According to PBEsol, an In-on-Cu substitution (In$_{\mathrm{Cu}}$) in triclinic CuWO$_4$ (1 out of 4) (remark: not the ground state) has a density of states within about 0.4 eV of the Fermi energy of 0.264 states/eV per atom, a spin polarization around the Fermi energy of -72.58 %, a total spin magnetic moment of the cell of 2 μB and a largest local spin magnetic moment μ$_{spin}$ of 0.490 μB. At the PBEsol level, a P-on-C substitution (P$_{\mathrm{C}}$) in Ti$_2$CO in I4$_1$/amd (1 out of 8) shows a ΔE$_{sub}$ of 1.9 eV. According to mBEEF, FrZnI$_3$ in Cmc2$_1$ has an electron band mass of 0.42 m0. At the HSEsol level, a thin film exposing the (001) face of BaMg$_2$Au (≈13-Å-thick layer with the outermost Mg substituted by Cd, indices in the ordered crystal's lattice basis) shows a density of states within about 0.2 eV of the Fermi energy of 0.508 states/eV per atom. At the r2SCAN+D3(BJ) level, Cs$_3$Ag$_3$AsP in R3m (remark: doubtful: it includes the strain energy of another functional's geometry) shows a formation energy from the elements of -0.4 eV atom⁻¹. At the HSE12 level, the (100) facet of Mg$_2$Y$_2$Cu in Ibam (thickness t = 12.7 Å) shows a work function φ of 2.8 eV. At the MS0 level, a Te-on-P substitution (Te$_{\mathrm{P}}$) in a sheet of LiAlP$_2$S$_6$ (1 out of 8) shows an ionization potential of 5.9 eV. According to HSE06, LaRh$_3$In$_4$ in Im$\bar{3}$m (remark: doubtful: it includes the strain energy of another functional's geometry) has an alloy formation enthalpy from the Pm$\bar{3}$m parent compounds RhIn and LaIn of 588.2 meV atom⁻¹. At the BEEF-vdW level, the (100) facet of TaW$_5$ in C2/m (thickness t = 9.5 Å) shows a density of states within about 0.2 eV of the Fermi energy of 0.823 states/eV per atom. At the HSE03 level, AgCu$_5$Sn$_2$ in Pmm2 shows a density of states within about 0.4 eV of the Fermi energy of 0.211 states/eV per atom. According to LDA, a neutral Mn antisite on the At site (Mn$_{\mathrm{At}}$) in MnAt$_2$ in C2/m (36-atom simulation cell) has a calculated energy gap between occupied and unoccupied states of 0.000 eV. At the LDA level, LaYN$_2$ in P4/mmm (remark: doubtful: it includes the strain energy of another functional's geometry) shows an alloy formation enthalpy from the Fm$\bar{3}$m parent compounds LaN and YN of 105.0 meV atom⁻¹. According to HSE06, the (101) facet of Cd$_2$GeSe$_4$ in I$\bar{4}$2m (thickness t = 5.2 Å) has a surface formation energy of 0.2 J/m2. At the HSE06 level, a Ni-on-Ir substitution (Ni$_{\mathrm{Ir}}$) (site 1 of 2) in Y$_2$Ir$_4$RhB$_4$ in Fmmm (1 out of 12) shows a density of states within about 0.4 eV of the Fermi energy of 0.260 states/eV per atom. According to vdW-DF-cx, a neutral Ta vacancy defect (Vac$_{\mathrm{Ta}}$) (site 1 of 2) in Zr$_3$Ta$_2$AlC$_2$ in P3m1 (32-atom cell, chemical potentials of the pure elements) (remark: doubtful: it includes the strain energy of another functional's geometry) has an energy of formation of 3.7 eV. At the PBEsol level, the (110) facet of Ba$_3$LaAg$_4$ in P4/mmm (thickness t = 5.6 Å) shows a surface formation energy of 0.5 J/m2.